{"compound": "Pd2TeS3", "system": "2D slab", "method": "HSE06", "remark": "doubtful: the step to a band edge, which was taken from another method's bands, may not hold here", "conduction band minimum below the vacuum level [eV]": 3.85}
{"compound": "rhombohedral Ca2NF", "space_group": "R-3m, rhombohedral", "system": "(11-20) slab, 5.3 Å thick film", "method": "PBE", "conduction band minimum below the vacuum level [eV]": 2.42}
{"compound": "YScAlN3", "space_group": "P3m1", "system": "(11-20) surface, 7.9 Å film", "method": "PBE", "conduction band minimum below the vacuum level [eV]": 2.40}
{"compound": "monoclinic CdHgZnS3", "space_group": "Cm, monoclinic", "system": "(010) slab, 6.1 Å thick film", "method": "PBE", "conduction band minimum below the vacuum level [eV]": 4.29}
{"compound": "InGaZnO4", "space_group": "R3m", "system": "(11-20) surface, 6.6 Å film", "method": "HSE06", "conduction band minimum below the vacuum level [eV]": 4.05}
{"compound": "tetragonal scheelite BiVO4", "space_group": "I41/a", "system": "(001) surface, 11.6 Å film", "method": "PBEsol", "conduction band minimum below the vacuum level [eV]": 5.12}
{"compound": "monoclinic Ga3AlP2As2", "space_group": "Cm, monoclinic", "system": "(010) slab, 7.9 Å thick film", "method": "HSE06@PBE", "conduction band minimum below the vacuum level [eV]": 3.87}
{"compound": "scheelite-type CaMoO4", "system": "(001) slab, 11.3 Å thick film", "method": "PBEsol", "conduction band minimum below the vacuum level [eV]": 4.12}
{"compound": "cubic CaMgGe", "space_group": "F-43m, cubic", "system": "(110) slab, 4.8 Å thick film", "method": "PBE", "conduction band minimum below the vacuum level [eV]": 2.72}
{"compound": "tetragonal SnPb3O4", "space_group": "I4mm, tetragonal", "system": "2D slab, layer count 1", "method": "r²SCAN", "remark": "doubtful", "conduction band minimum below the vacuum level [eV]": 2.37}
{"compound": "rhombohedral Cd3Hg2S4Se", "space_group": "R3m, rhombohedral", "system": "(11-20) slab, 8.5 Å thick film", "method": "PBE0", "conduction band minimum below the vacuum level [eV]": 4.06}
{"compound": "rhombohedral PbSnSSe", "space_group": "R3m, rhombohedral", "system": "(11-20) slab, 8.5 Å thick film", "method": "PBE", "conduction band minimum below the vacuum level [eV]": 3.46}
{"compound": "monoclinic Ge3SSeTe", "space_group": "Cm, monoclinic", "system": "(010) slab, 8.0 Å thick film", "method": "LAK", "conduction band minimum below the vacuum level [eV]": 3.92}
{"compound": "tetragonal Cs2InAlBr4Cl2", "space_group": "I4/mmm, tetragonal", "system": "(100) slab, 11.9 Å thick film", "method": "PBEsol", "remark": "doubtful: the cell's symmetry or starting geometry may have kept it from a lower structure", "conduction band minimum below the vacuum level [eV]": 3.72}
{"compound": "rhombohedral GaAlNAs", "space_group": "R3m, rhombohedral", "system": "(11-20) slab, 3.5 Å thick film", "method": "PBEsol", "conduction band minimum below the vacuum level [eV]": 3.31}
{"compound": "orthorhombic Cu2GaAlO4", "space_group": "Pnnm, orthorhombic", "system": "(001) slab, 4.4 Å thick film", "method": "PBEsol", "conduction band minimum below the vacuum level [eV]": 3.82}